With HSE06 on r²SCAN+rVV10 geometries, we obtain for a free-standing (112) slab of tetragonal (P42/nmc) HfO$_2$ with 8 cation layers (each surface loses 1 O per 36 Å² cell and gains 2 F per O lost, hkl referred to a 3.6 × 3.6 × 5.2 Å cell) (remark: this method missed its lab check; it may have no barrier to the lower form; only metastable; the k-mesh can miss a band edge) an E$_{vac}$ − E$_{VBM}$(bulk) averaged over both surfaces of 9.93 eV.
With PBE0-D3(BJ), we obtain for gaseous NbO(OtBu)3 a molecular dipole of 0.47 D, an E(HOMO) of -7.82 eV, a calculated HOMO-LUMO energy gap of 7.54 eV, an E$_{ZPE}$ of 998.4 kJ mol⁻¹, a S°_298 of 660 J/(mol K) and a harmonic wavenumber of the most intense infrared absorption of 1009 cm^-1.
With DLPNO-CCSD(T)/CBS//B3LYP-D4 plus ωB97M-V/SMD solvation, we obtain for the reaction of CH$_3$C(O)OOH with GeF(GeH$_3$)$_3$ in water to give CH$_3$COOH and GeF(GeH$_3$)$_2$(OGeH$_3$) (undissociated solutes at 1 mol L⁻¹ in pure water, no explicit solvent molecules) (remark: checked against only a few measurements) a reaction free energy at 25 °C of -372.5 kJ mol⁻¹.
With PW6B95-D3(BJ)//ωB97X-D3(BJ), we obtain for an intermediate of the gas-phase oxidative addition Rh(acac) + H2 → RhH2(acac) (triplet, with both the old and the new bonds; acac: acetylacetonate) (remark: not checked against measurements; a ground state's spin is unsure) an enthalpy change from the free reactants at 298 K of -71.4 kJ mol⁻¹.
Calculations on a Sn atom (bonded to 4 N) of gaseous tetrakis(ethylmethylamido)tin (Sn(NEtMe)4) (single molecule in vacuum) with HSE06 ΔSCF on r²SCAN+rVV10 geometries yield a core-level Sn 3d5/2 binding-energy shift (relative to Sn bonded to 4 C in gaseous SnMe4) of 0.22 eV.
With PBEsol on rescaled r²SCAN geometries, we obtain for a free-standing 1.21 nm diameter [100] nanowire of rhodium metal (Rh) (No. 225) (32 atoms/cell, 300 K, I ∥ wire axis) (remark: not checked against measurements; functionals differ widely on its moments) a conductance in the ballistic limit of 18.2 G₀, a ballistic conductance normalised to cross-sectional area of 1.23 ×10¹⁵ S/m², a ballistic conductance per unit area relative to bulk of 0.516 and a bulk-normalized conductivity (CRTA, same τ as bulk) of 0.266.
Calculations on a substrate-free ultrathin film of anatase-type TiO$_2$ (parent space group I41/amd, (112) orientation, 2 cation layers) (zero adsorbate coverage) with r²SCAN on r²SCAN+rVV10 geometries (remark: not checked against measurements; the film left that phase as it relaxed, and what it became depends on the search) yield a surface excess energy per unit area relative to the parent crystal, averaged over both sides of 0.730 J/m2 and an absolute difference in E$_{vac}$ between the top and bottom surfaces of 0.00 eV.
Calculations on gaseous SbS2 (name: antimony disulfide) with CCSD(T)//ωB97X-D3(BJ) (remark: not checked against measurements) yield an IP_vert of 9.17 eV, an AIE (cation rearranges) of 7.46 eV, a vertical EA of 3.17 eV, an EA_adiab of 3.44 eV and an E(neutral) − E(anion) at the anion's equilibrium geometry of 3.53 eV.
Calculations on a parallel bilayer of BN midway between Ab Bc and Ab Ca stacking (+1% in-plane biaxial strain, sites labeled bottom to top, uppercase for anions and lowercase for cations) with r²SCAN+rVV10 (remark: not checked against measurements) yield an energy relative to Ab Bc stacking of 4.72 meV per unit cell and an interlayer distance between facing atomic planes of 3.334 Å.
With r²SCAN+rVV10//rev-vdW-DF2, we obtain for the dissociation step Mo(C$_6$H$_6$)(NH$_2$)(ad) → Mo(NH$_2$)(ad) + C$_6$H$_6$(ad) on β-Mo$_2$N(001) with mixed Mo/N termination (remark: this method puts whole depositions too far uphill) a reaction energy at infinite separation of the adsorbed species of -0.43 eV.
With transition-state theory on RPBE with PBEsol's prefactor, we obtain for a single Mo adatom on Ru(0001) with Ag in a quarter of its top layer (remark: not checked against measurements; the added element's arrangement is assumed) a hopping rate per path in the easiest direction at 25 °C of 7.6e-24 s⁻¹, a hopping rate per path in the easiest direction at 100 °C of 1.1e-16 s⁻¹, a hopping rate per path in the easiest direction at 250 °C of 1.6e-08 s⁻¹ and a hopping rate per path in the easiest direction at 400 °C of 0.00054 s⁻¹.
With transition-state theory on ωB97M-V//r²SCAN+rVV10 with a CCSD(T) cluster correction, we obtain for the reaction H2(g) + Cl* → H* + HCl(g) (exchange with a surface group; the two bonds swap partners) at a surface Si atom on Cl-covered Si(001)-2×1, with one C atom just under the site (2.36 nm² supercell) (remark: not checked against measurements) a lg(r/s⁻¹) per free surface site, gas → TS, 1 Torr, 400 °C of -11.8, a lg(r/s⁻¹) per free surface site, gas → TS, 1 Torr, 600 °C of -8.2, a lg(r/s⁻¹) per free surface site, gas → TS, 1 Torr, 800 °C of -5.9 and a lg(r/s⁻¹) per free surface site, gas → TS, 1 Torr, 1000 °C of -4.3.
Calculations on an O vacancy near the interface of amorphous HfO2 on amorphous In3GaZn2O8 (0.5 Å into the amorphous In3GaZn2O8 from interface 1, total charge +1, reaction: H in the O vacancy → the vacancy + H on a nearby anion) with HISS (remark: one path at one site in one model; not checked against measurements) yield an E$_a$ (forward) of 1.56 eV.
With HSE, we obtain for an N atom (bonded to 1 Si at 1.84 Å and 3 Ga at 1.97 to 2.06 Å; 2.4 Å from the defect's centre; 0.3 Å into the GaN from the interface at the N face (000-1) of GaN) at interstitial H (charge -1; 2.0 Å into the GaN from the interface at the N face (000-1) of GaN) in a stack of SiO2 on the polar faces of GaN (remark: one small model of the interface) a q_N (IAO, ground state) of -0.90 e.
Calculations on the band of the rock of CH3 bonded to N (mixed with the antisymmetric deformation of CH3 bonded to N; the highest in wavenumber of 3 such; one mode per cell) at the reacting site after the step SiMe3(NMe2) → SiMe3* + NMe2* on pristine Si(100) in the p(2×2) asymmetric-dimer structure (1.2 nm² surface cell) with GGA-PBEsol (remark: not checked against measurements; the product may have lower forms) yield an IR band intensity per simulation cell (electric field along the surface normal) of 5.5 km/mol.
Calculations on a Ga dangling bond (backed by three N) with added Cl near the interface of Al2SiO5 on GaN(0001) (depth 0.8 Å in the GaN, Ga-polar (0001) face against Al$_2$SiO$_5$, interface 1) with HSE (remark: one site in one model; the site was built around H, so may be tight; a lower structure may be missing; the passivant also bonds to other atoms; includes a wider rearrangement of the stack; not checked against measurements) yield an energy released on binding a free Cl atom when E$_F$ lies at the top of the GaN valence band of 0.73 eV.
Calculations on the Ni interstitial in monoclinic zirconium dioxide (No. 14) with DD-RSH-CAM (remark: a lower state may be missing; this method missed its lab check on levels) yield an emission FWHM at 300 K for hole capture in charge state +1 of 0.68 eV.
With DD-PBE0 on HSE06 geometries, we obtain for an Y substitutional on Al in corundum (aluminum oxide) (charge +1, spin 1/2, about C1 symmetry, nucleus: Al with 6 O at 1.84 to 1.98 Å, 1.88 Å from the atom with the most spin) (remark: the isotropic part lacks core polarization) an a$_{iso}$(²⁷Al) of -18.5 MHz and a ²⁷Al anisotropic hyperfine constant b (A∥ = a + 2b) of 0.95 MHz.
With HSE06 on r²SCAN geometries, we obtain for an O atom (bonded to 3 In and 1 Zn; 3.72 Å from the defect) at interstitial H (charge +1; as a hydroxyl; nearest metals Ga at 2.4 Å, In at 2.6 Å, In at 2.7 Å, In at 2.8 Å and In at 3.1 Å) in amorphous phase of In-Ga-Zn-O with 2:1:3 cation stoichiometry (remark: such values missed their lab check; a learned potential made the glass) a C_Q(¹⁷O) of 2.16 MHz.
Calculations on AlF$_3$/RuAl(100) (Al-terminated) with detailed balance with unit sticking on rev-vdW-DF2 (remark: this method missed its lab check on binding energies) yield a base-10 logarithm of the desorption rate constant in s⁻¹ at 200 °C of -11.1, a base-10 logarithm of the desorption rate constant in s⁻¹ at 300 °C of -6.2 and a base-10 logarithm of the desorption rate constant in s⁻¹ at 400 °C of -2.8.
With r²SCAN-D4//ωB97X-D3(BJ), we obtain for the gas-phase ion-pair formation e⁻ + MoO2S → MoO2⁺ + S⁻ + e⁻ (remark: not checked against measurements) a thermochemical onset at 0 K of 10.90 eV.
With HSE06 + one-dimensional multiphonon theory, we obtain for a Si antisite on the N site in β-silicon nitride (N site, CN = 3 (Si), d$_{avg}$ = 1.73 Å, M = 0 μB (q = +1), 1 μB (q = 0)) (remark: one charge is never the lowest (negative U); depends on where the coupling is taken; such values missed their lab check badly, and real capture can be far faster) an electron capture cross section by direct multiphonon emission at 300 K for the defect in charge state +1 of 1.1e-14 cm², an electron capture cross section by direct multiphonon emission at 150 K for the defect in charge state +1 of 1.9e-14 cm², an electron capture cross section by direct multiphonon emission at 450 K for the defect in charge state +1 of 9.4e-15 cm², a C$_n$ (300 K, direct multiphonon capture, defect charge q = +1 before capture) of 1.5e-07 cm³/s and an E$_σ$ for electron capture near 300 K, initial charge state q = +1 of -0.02 eV.
Calculations on HfCl4 adsorbed on a full inhibitor layer of N,N-dimethylaniline (bound by PhNMe2 → C8H10N* + ½ H2; 2.0 per nm²) on bare W(110) (1.48 nm² cell) with rev-vdW-DF2//r²SCAN+rVV10 (remark: not checked against measurements) yield a molecular E$_{ads}$, negative for exothermic adsorption of -0.86 eV.
Calculations on the thermal ALD cycle MoO$_2$Br$_2$ → purge → SiH$_2$I$_2$ → purge for Mo$_3$Si on the Si-terminated (110) surface of Mo$_3$Si (doses: 10 Pa for 2 s then 100 Pa for 10 s, with 5 s purges) with a mean-field microkinetic model on RPBE//rev-vdW-DF2 (worse than guessing on published processes) (remark: this model missed its lab check; some by-products' volatility is assumed; saturation is unsure, as dense layers rebuild the surface; no growth of Mo3Si, with solid SiO2 favoured; that may be false, as this functional puts deposition too far uphill) yield a net Mo GPC at 400 °C of 0.022 atoms/nm² and a net Si GPC at 400 °C of 0.045 atoms/nm².
With B3LYP-D4/C-PCM with no outer waters, we obtain for aqueous [BaCl(H2O)7]⁺ (distorted dodecahedral, singlet) a maximum harmonic vibrational wavenumber of 3847 cm^-1.
With HSE, we obtain for the Cu-vacancy pair (Cu$_{Zn}$–V$_{Zn}$) in wurtzite zinc(II) oxide (charge -2, spin 1/2, about Cs symmetry, nucleus: Cu with 4 O at 1.82 to 2.08 Å, part of the defect and with the most spin) (remark: transition-metal guests' couplings missed their lab check; much of the isotropic part may be the PAW potential's error; the orbital term is left out, and may be large) a Fermi contact contribution to the ⁶³Cu hyperfine coupling of 28.0 MHz.
With transition-state theory on ωB97M-V//PBE0-D3(BJ), we obtain for the gas-phase reaction Cr(Me-amd)3 + H2O → Cr(OH)(Me-amd)2 + HMe-amd (Me-amd: N,N'-dimethylacetamidinato) (remark: not checked against measurements; the saddle lies below the separated products; a lower saddle may have been missed; the barrier from the reactants' complex may be much higher) a decadic logarithm of the rate per molecule (s⁻¹) at T = 200 °C with 100 Pa of the co-reactant of -2.2, a decadic logarithm of the rate per molecule (s⁻¹) at T = 300 °C with 100 Pa of the co-reactant of -1.6 and a decadic logarithm of the rate per molecule (s⁻¹) at T = 400 °C with 100 Pa of the co-reactant of -1.2.
With HSE06 on r²SCAN geometries, we obtain for a hydroxyl's O at an O vacancy holding two H (charge +2) in non-crystalline Ga$_2$O$_3$ (remark: such values missed their lab check; a learned potential made the glass) an absolute value of C_Q(¹⁷O), averaged over 4 sites of 6.02 MHz, a lower end of the range of ¹⁷O C_Q magnitudes across 4 sites of 4.85 MHz, a maximum magnitude of the ¹⁷O quadrupolar coupling constant C_Q over 4 sites of 8.02 MHz and a standard deviation (1σ) of the magnitude of the ¹⁷O quadrupolar coupling constant C_Q over 4 sites of 1.38 MHz.
Calculations on the gas-phase reaction Co(iPr-amd)2 → Co(iPr-amd)(CH3) + CH3CH(CH3)NC(CH3)NCHCH3 (iPr-amd: N,N'-diisopropylacetamidinate) with PBE0-D3(BJ) (remark: not checked against measurements) yield a reaction enthalpy Δ$_r$H at T = 298 K of 249.2 kJ mol⁻¹ and an entropy change on reaction at a temperature of 298 K and a pressure of 1 bar of 222 J/(mol K).
With rev-vdW-DF2, we obtain for solid Ru(cod)(C6H4F2) (C6H4F2 has SMILES Fc1ccc(F)cc1) (P212121 molecular crystal, primitive cell of 4 formula units) an average length of the Ru–C bonds of 2.208 Å, a closest intermolecular C···H contact of 2.59 Å, a closest intermolecular F···H contact of 2.34 Å and a min. intermol. H-H dist. of 2.10 Å.
With r²SCAN with HSE06 band edges, we obtain for Al on Hf's site in HfZrO4 (P21) (an ordered alloy) (remark: a further charge may be stable; this method missed its lab check) a highest stable charge state of 1 e and a lowest stable defect charge state of -1 e.
With transition-state theory with Eckart tunneling on PW6B95-D3(BJ)//ωB97X-D3(BJ), we obtain for the gas-phase oxidative addition Ru(chd)(CO)2 + H2 → RuH2(chd)(CO)2 (chd: 1,3-cyclohexadiene) (remark: the same calculation in ωB97M-V missed its lab check on rates; in ωB97M-V at 300 °C it's limited by collisions, so only an upper bound; a lower saddle may exist; overstated, as the saddle lies below the reactants; may be far slower at low pressure) a decadic logarithm of the reaction rate constant in cm³ per molecule per second at 100 °C in the high-pressure limit of -9.1, a decadic logarithm of the reaction rate constant in cm³ per molecule per second at 200 °C in the high-pressure limit of -9.7, a decadic logarithm of the reaction rate constant in cm³ per molecule per second at 300 °C in the high-pressure limit of -10.1 and a decadic logarithm of the reaction rate constant in cm³ per molecule per second at 400 °C in the high-pressure limit of -10.4.